Simulation summary

## non-crystalline HfO₂ with 6.7 surface OH per nm², reaction O-HfCl3* + H2O → O-HfCl2(OH)* + HCl (co-reactant's ligand exchange; following O-H* + HfCl4 → O-HfCl3* + HCl; the grafted Hf is bonded to one O and one OH of the surface), 1.19 nm² cell
transition-state theory on r2SCAN+rVV10 results
remark: this method missed its lab check on barriers; one patch of a glass that a learned potential made; the barrier may be largely the molecule's release from another site; the products lie above the transition state
log10 of the rate coefficient in s⁻¹ for crossing the barrier out of the adsorbed state at 400 °C: 5.7

## O vacancy near the interface of HfO₂ on SiO₂ on Si(110), 0.9 Å into the amorphous HfO2 from interface 2, the first interface of SiO2 with HfO2, at a site bonded to 3 Hf
HSE06 hybrid DFT results
remark: one site in one model
net spin moment of the cell at charge 0: 0.00 μB
minimum Hf–Hf distance across the vacancy (q = 0): 3.31 Å

## Cl-covered Si(111), reaction GeH4(g) + Cl* → GeH3* + HCl(g) (exchange with a surface group; the two bonds swap partners) at a surface Si atom, 1.15 nm² cell
r2SCAN+rVV10 results
μz(TS) − μz(initial surface) per cell with z pointing out of the surface: 0.26 e Å
Hirshfeld charge on the reacting Si atom in the transition state: 0.07 e
Hirshfeld charge on the reacting Cl atom in the transition state: -0.16 e
Hirshfeld charge on the reacting Ge atom in the transition state: 0.28 e
Hirshfeld charge on the reacting H atom in the transition state: -0.04 e
post-step minus pre-step surface dipole moment per cell (outward positive, any released gas excluded): 0.13 e Å

## low-density amorphous InGaZnO₄ (5.24 g/cm³), Ga atom (bonded to 4 O at 1.83 to 1.93 Å), defect-free, quenched sample 8
r2SCAN meta-GGA results
remark: such values missed their lab check; a learned potential made the glass
⁷¹Ga quadrupolar coupling constant C_Q: -11.2 MHz
quadrupolar asymmetry parameter ηQ: 0.73

## thermal ALD of ruthenium films on Ru(0001) from Ru(PF₃)₅, with O₃ as the second reactant, doses: 10 Pa for 2 s then 100 Pa for 10 s, with 5 s purges
a mean-field microkinetic model on optB88-vdW//rev-vdW-DF2 (worse than guessing on published processes) results
remark: this model missed its lab check
minimum temperature of the ALD window, scanned from 50 to 400 °C: 400 °C
maximum ALD window temperature in a 50–400 °C scan: 400 °C

## zinc-blende Ge₀.₅Si₀.₅ (space group F4̄3m), calcium substitutional on silicon, ordered model, neutral, Ca relaxed off the site, 1e20 defects/cm³, 300 K, relaxation-time approximation
r2SCAN + T-matrix and Boltzmann transport results
remark: this method missed its lab check; rough, as its electronic state depends on the k-points; the real, disordered material conducts heat much less well; rough, as an atom is too loosely held to be harmonic; sensitive to a small gap between the defect's levels
frequency below which phonons carry 50% of the heat: 1.3 THz
MFP at the 50% point of the phonon thermal conductivity accumulation function: 280 nm

## HCO adsorbed on Rh(111) precovered with 9.9 CO per nm², 1.01 nm² cell
rev-vdW-DF2 results
remark: this method missed its lab check on clean surfaces
reaction energy to form it from the gases CH₄, H₂O and H₂: 1.60 eV

## fluorite-type PtGa₂ (space group Fm3̄m), r2SCAN structure
HSE06 hybrid DFT results
average Fermi velocity: 13.4 ×10⁵ m/s

## H₂O(a) + Br(a) → HBr(a) + OH(a) reaction on the Si-terminated (101̄1) slab of hexagonal MoSi₂
optB88-vdW//rev-vdW-DF2 results
remark: not checked against measurements; the surface itself rearranges
energy change of the surface reaction, each species adsorbed on its own: 0.32 eV

## cubic diamond (C), pair made of interstitial hydrogen and a carbon self-interstitial, in its lowest form at each charge
r2SCAN meta-GGA results
donor level (+1/0) above Ev: 0.55 eV
pressure dependence of the (+1/0) level above EV, d(ET − EV)/dP: 1 meV/GPa
rate of change with pressure of EC − ET for the (+1/0) level: 4 meV/GPa

## α-Al₂O₃, pair made of an aluminum-site vacancy and a silicon substitutional on aluminum, charge +1, spin 3/2, about C3 symmetry, nucleus: Si with 6 O at 1.77 to 1.87 Å, part of the defect, 3.8 Å from the atom with the most spin
PBEsol on HSE06 geometries results
remark: the ground state is unsure; the isotropic part lacks core polarization
²⁹Si Fermi contact term: 1.89 MHz
²⁹Si dipolar hyperfine coupling T (A∥ = a_iso + 2T): -0.13 MHz

## the gas-phase reaction RuHBr2 → RuBr + HBr
PBE0-D3(BJ) results
size of the imaginary frequency along the reaction coordinate at the transition state: 618 cm-1
RTS(Ru-H) for bond breaking: 2.656 Å
RTS(Ru-Br) for bond breaking: 2.552 Å
forming Br-H bond length in the transition state: 1.446 Å

## TaSi₂ (space group P6₂22), interstitial fluorine, another low site, F next to 2 Si and 1 Ta, 1.16 Å from the nearest ideal Si site
r2SCAN meta-GGA results
lowest of the three local vibrational mode energies of F (host atoms fixed): 29 meV
second-lowest of the three local vibrational mode energies of F (host atoms fixed): 40 meV
vibrational quantum hν of F in a rigid host (stiffest of three modes): 54 meV

## breaking of the Si–O bond in the SiO₂ model compound Si(OH)₂F-OSi(OH)₃ by ethanoic acid under aqueous conditions, 3 further explicit waters, etchant at 1 mol/L, associative path
ωB97M-V/C-PCM//B3LYP-D4 results
remark: this method missed its lab check
relative Gibbs energy of the post-reaction complex (25 °C, separated reactants as zero): 45.9 kJ mol⁻¹

## wurtzite GaN with Lu on 33.3% of the cation sites, stress-free, one quasi-random Ga32Lu16N48 cell, uniform polarization reversal through the layered hexagonal structure
DFT (PBEsol) results
remark: not checked against measurements
ferroelectric switching barrier: 217.5 meV per formula unit
total energy change on polarization reversal with the dopant configuration frozen: 1.4 meV per formula unit
Ps = ΔP/2 along the c axis: 111.7 μC cm⁻²

## hexagonal GaN, pair made of a lithium substitutional on gallium and a germanium substitutional on gallium, charge -1, Cs symmetry, local vibrational mode: the 8th highest of 8, in a phonon gap
r2SCAN meta-GGA results
KE(defect Li)/KE(mode): 0.32
fraction of the mode's kinetic energy on one N atom 2.02 Å from the defect Li atom: 0.19
proportion of the vibrational mode's kinetic energy carried by an N neighbour 2.01 Å away from the Li of the defect (greater share of 2 such neighbours): 0.08
mode KE fraction on one nearby Ga: 0.07
fractional contribution to the mode's kinetic energy from the smaller contributor of 2 nitrogen atoms 2.01 Å from the defect's lithium: 0.05
angle between the c axis and the displacement of the defect Li atom: 24 deg

## 4H-SiC, pair made of a silicon-site vacancy and a nitrogen substitutional on carbon, in its lowest form at each charge
HSE06 hybrid DFT results
remark: not checked against measurements
ΔE_form at ε_vol = -1.5% (hydrostatic), q = -1, EF at VBM: -4 meV
ΔE_form at ε_vol = +1.5% (hydrostatic), q = -1, EF at VBM: -11 meV
formation energy at -2% (001) biaxial strain relative to the unstrained crystal, charge state -1, Fermi level at the valence band maximum: -77 meV
formation energy at +2% (001) biaxial strain relative to the unstrained crystal, charge state -1, Fermi level at the valence band maximum: -241 meV
formation enthalpy change of the defect in charge state -1 with uniaxial loading along [100] to -1% strain, preferred orientation, Fermi energy at the valence-band edge: -110 meV
formation enthalpy change of the defect in charge state -1 with uniaxial loading along [100] to +1% strain, preferred orientation, Fermi energy at the valence-band edge: -84 meV

## bare Cu(111), ordered monolayer of the thiol C10H5F17S (R-SH → RS* + ½ H2, R = 1H,1H,2H,2H-perfluorodecyl), 3.64 molecules per nm², 2 per cell
rev-vdW-DF2 results
remark: this kind of calculation missed its lab check; without the metal adatoms that real thiolates bind; such tilts were far too large
avg. tail tilt vs. surface normal: 25 deg

## aqueous cleavage of the Si-O bond of Si(CH3)-O at a corner of the cage Si4O6, whose other corners bear H (a cluster model of a low-k organosilicate) by water, 3 further explicit waters, in pure water, direct path with no adduct
ωB97M-V/SMD//B3LYP-D4 results
remark: this method missed its lab check
Gibbs energy change ΔG for forming the prereaction complex from the separated reactants at 25 °C: 26.5 kJ mol⁻¹
ΔG(separated reactants → TS, 25 °C) for concerted Si–O bond formation and cleavage with 4 H transfers: 84.6 kJ mol⁻¹
relative Gibbs energy of the post-reaction complex (25 °C, separated reactants as zero): -42.4 kJ mol⁻¹

## gas-phase dissociative ionization e⁻ + SnMe4 → SnMe3⁺ + CH3 + 2 e⁻
B2GP-PLYP-D3(BJ)//ωB97X-D3(BJ) results
remark: not checked against measurements
thermochemical threshold Eth(0 K): 9.22 eV

## electron-induced ion-pair dissociation of gaseous IrCl(CO)₃ into CO⁺ and IrCl(CO)₂⁻
ωB97M-V//ωB97X-D3(BJ) results
remark: not checked against measurements
thermochemical threshold Eth(0 K): 13.65 eV

## antipolar orthorhombic (Pbca) Hf0.5Zr0.5O2 with Si on 6.25% of the cation sites, clamped to the polar phase's (001) plane at -3% biaxial strain, in its own lowest orientation, one quasi-random Hf15Zr15Si2O64 cell
r2SCAN+rVV10 results
remark: not checked against measurements
smallest pseudocubic lattice constant: 4.872 Å
intermediate pseudocubic lattice parameter: 5.135 Å
largest of the three pseudocubic cell lengths: 5.225 Å

## Te on Se's site in free-standing monolayer 1T-SnSe2
r2SCAN+rVV10+SOC results
remark: one charge is never the lowest in HSE06 (negative U); such values missed their lab check
double donor level (+2/+1) above Ev: -0.37 eV
double donor level (+2/+1) below Ec: 1.44 eV
defect level ε(+2/+1) with respect to the vacuum level: -6.66 eV
donor level (+1/0) above Ev: -0.16 eV
donor level (+1/0) below Ec: 1.24 eV
defect level ε(+1/0) with respect to the vacuum level: -6.46 eV

## AlBrI_ads → AlBr_ads + I_ads on aluminum-terminated Al₃Ta(110)
harmonic transition-state theory on rev-vdW-DF2 results
remark: this method missed its lab check on barriers; the surface itself rearranges
log10 of the reverse reaction rate per site in s⁻¹ at unit coverages and 300 °C: 10.8